{"compound": "Ga3Zn2Ca2", "space_group": "C2/m", "method": "r2SCAN", "volume-normalised absorption cross-section of a small spherical particle in water over 400–700 nm [μm²/μm³]": 14, "volume-normalised absorption cross-section of a small spherical particle in water over 700–1350 nm [μm²/μm³]": 5.3}
{"compound": "AuIr3Sr2Sb4", "space_group": "P-4m2", "method": "r2SCAN", "volume-normalised absorption cross-section of a small spherical particle in water over 400–700 nm [μm²/μm³]": 26, "volume-normalised absorption cross-section of a small spherical particle in water over 700–1350 nm [μm²/μm³]": 7.3}
{"compound": "Ru2TaTi3", "space_group": "P4/mmm", "method": "r2SCAN", "volume-normalised absorption cross-section of a small spherical particle in water over 400–700 nm [μm²/μm³]": 8.8, "volume-normalised absorption cross-section of a small spherical particle in water over 700–1350 nm [μm²/μm³]": 4.0}
{"compound": "CaMo6Te8", "space_group": "R-3", "method": "r2SCAN+rVV10", "volume-normalised absorption cross-section of a small spherical particle in water over 400–700 nm [μm²/μm³]": 6.6, "volume-normalised absorption cross-section of a small spherical particle in water over 700–1350 nm [μm²/μm³]": 2.7}
{"compound": "Hf3C2As", "space_group": "P6_3/mmc", "method": "r2SCAN", "volume-normalised absorption cross-section of a small spherical particle in water over 400–700 nm [μm²/μm³]": 15, "volume-normalised absorption cross-section of a small spherical particle in water over 700–1350 nm [μm²/μm³]": 7.2}
{"compound": "RhSi4As4", "space_group": "P1", "method": "r2SCAN", "volume-normalised absorption cross-section of a small spherical particle in water over 400–700 nm [μm²/μm³]": 5.6, "volume-normalised absorption cross-section of a small spherical particle in water over 700–1350 nm [μm²/μm³]": 7.4}
{"compound": "NiCoYGe2", "space_group": "I-4m2", "method": "r2SCAN", "volume-normalised absorption cross-section of a small spherical particle in water over 400–700 nm [μm²/μm³]": 18, "volume-normalised absorption cross-section of a small spherical particle in water over 700–1350 nm [μm²/μm³]": 8.3}
{"compound": "PtPd8As2", "space_group": "C2/m", "method": "r2SCAN", "volume-normalised absorption cross-section of a small spherical particle in water over 400–700 nm [μm²/μm³]": 17, "volume-normalised absorption cross-section of a small spherical particle in water over 700–1350 nm [μm²/μm³]": 4.4}